r²SCAN predicts that Y3PtAgAuIn3 (P-6) has an Ag–In nearest-neighbor distance of 2.81 Å, an Au–In nearest-neighbor distance of 2.90 Å, a Pt–In nearest-neighbor distance of 2.91 Å and an Y–Pt nearest-neighbor distance of 2.98 Å.

r2SCAN+U predicts that V2(SO4)3 (divanadium trisulfate) (C2/c, No. 15) has an electron DOS mass mde of 3.4 m_0, a conduction band effective density of states Nc at 300 K of 1.6e+20 cm^-3, a spacing of the two lowest conduction bands in the spin channel of the CBM of 0.01 eV, an opposite-spin CB edge relative to the overall CB minimum of 1.31 eV, a mh* of 10 m_0 and a hole density-of-states effective mass of 4.1 m_0.

r²SCAN gives TaNb6Al (Pm-3) a shear modulus μ of 67.0 GPa, a Young's modulus E of 178 GPa, a Poisson's ratio (μ) of 0.33, a ρ of 8.88 g/cm^3, a bulk modulus (K) of 175 GPa and an elastic anisotropy (universal index) of 0.01.

r²SCAN predicts that KCuF6 (R-3m, No. 166) has an atomic volume of 14.1 Å3/atom.